H/Si(001)-(2×1) (fully covered apart from the reacting sites), band of the symmetric B-H stretch of BH2 bonded to Ge and Si (one mode per cell) at the reacting site after the step B2H6(g) → BH3* + BH3(g) (at the two atoms of one dimer (bare Si and bare Ge)), 2.4 nm² supercell
functional: DFT (PBEsol)
remark: not checked against measurements; the product may have lower forms; rough, from few k-points
IIR per cell (in-plane, x + y): 2.1 km/mol

α-cristobalite SiO2(101) with 4.9 single silanols per nm², band of the Mo-O stretch of O bonded to Mo and Si (mixed with the Si-O stretch of O bonded to Mo and Si; one mode per cell) at the reacting site after the step O-MoCl4* + NH3 → O-MoCl3(NH2)* + HCl (earlier: MoCl5 binds at O-H and loses Cl as HCl), 1.6 nm² cell
functional: DFT (PBEsol)
remark: not checked against measurements; the product may have lower forms
per-cell infrared absorption intensity for light polarized normal to the surface: 390 km/mol

β-phase Si3N4 (0001) surface with areal densities of 6.0 NH2/nm² and 6.0 NH/nm², band of the scissor of NH2 bonded to Si (3 modes per cell) at the reacting site before the step N-H* + Si(nPr)Cl3 → N-Si(nPr)Cl2* + HCl, 1.5 nm² supercell
functional: r²SCAN+rVV10
remark: not checked against measurements
per-cell infrared absorption intensity for light polarized normal to the surface: 90 km/mol